## Pt₂Ag in P3̄m1
PBEsol results
elastic stiffness constant C33: 320.9 GPa
elastic stiffness constant C44: 39.77 GPa
Hill-averaged Poisson ratio: 0.365
polycrystalline longitudinal sound velocity: 4.191 km/s
polycrystalline transverse sound velocity: 1.934 km/s
θD from the mean sound velocity: 260.7 K

## FeNiGe₂ in P6/mmm, 1/1 SL
r2SCAN results
electronic density of states near the Fermi level (within about 0.4 eV): 0.524 states/eV per atom
spin polarization near EF: -1.62 %
highest spin moment of any atom: 2.344 μ_B